Computed values

crystal  symmetry  system  functional  remark  result
Sc3InS6  R3  -  DFT-HSE06  -  formation energy from the elements -1.74 eV/atom
Ag2Ge2Sb2Se5S  P21  -  DFT-r2SCAN  -  calculated smallest direct gap 1.05 eV
Sr2ZnF2  I4/mmm  (102) facet  DFT-r2SCAN  -  surface energy σ 0.45 J m-2
Sr2Bi2ZnTi3O12  C2  -  DFT-HSE06  -  calculated E_g 4.12 eV
Ti2AlB2N2  R-3m  -  DFT-r2SCAN  -  mass per unit volume 4.66 g/cm3; energy above the lowest-energy combination of other phases 145 meV/atom; cohesive energy of the solid 6.34 eV/atom; DOS(E_F) 0.17 per eV per atom
K6Mg3As4S13  R3c  -  DFT-HSE06  -  net magnetic moment μ 0.00 μ_B/atom
ScTe2  P-3m1  spin-orbit: if heavy  the Boltzmann equation for a metal (on r2SCAN's electron-phonon coupling, with PBEsol's spin-orbit correction)  -  resistivity due to phonon scattering at 300 K, calculated with the r2SCAN functional and any correction for spin-orbit interaction 49.37 uOhm cm; electrical resistivity due to phonon scattering at 300 K along the least resistive direction 39.63 uOhm cm; ratio of the largest to the smallest principal resistivity 2.45; electron mean free path λ at 300 K (r2SCAN, with any SOC correction) 4.3 nm; electron transport relaxation time τ_tr at 300 K (Drude model, r2SCAN, incl. any SOC correction) 7.8 fs; electrical resistivity of a square nanowire 8 nm wide at 300 K (r2SCAN, with any SOC correction) 58.0 uOhm cm
Ni3Ga2Ge  P-6m2  -  DFT-PBEsol  -  atomic volume 13.7 Å3/atom
LiAl2AsS2  I-4m2  -  DFT-r2SCAN  -  modulus of rigidity (G) 30 GPa; elastic modulus 77 GPa
Ca4ZrN3  P21/m  -  DFT-r2SCAN  -  modulus of rigidity (G) 24 GPa; elastic modulus 64 GPa
Ag2BeSiTe4  I-4  bands: hse06, direction: fastest, kelvin: 300, field: 100, length: 50, screening: 0.027  ensemble Monte Carlo (on r2SCAN's valleys corrected by HSE06, with an input set by hand)  with an input chosen by hand  electron mobility parallel to the electric field (Monte Carlo) 260 cm²/Vs
PbSn2S6  P-31m  -  HSE06+D3  -  formation energy from the elements -0.34 eV/atom